Computed values

| formula | theory | remark | reaction threshold energy from thermochemistry at 0 K [eV] |
|---|---|---|---|
| gas-phase dissociative electron attachment e⁻ + RuCpMe(CO)2 → RuCp(CO)2 + CH3⁻ | PBE0-D3(BJ)//ωB97X-D3(BJ) | not checked against measurements | 2.34 |